Formula  Symmetry  Theory  Average Bader volume per Sn atom [Å3]  Average Bader volume per Sb atom [Å3]  Average Bader volume per Te atom [Å3]
Sn3SbTe2  #71  r2SCAN+rVV10  25.5  33.1  36.0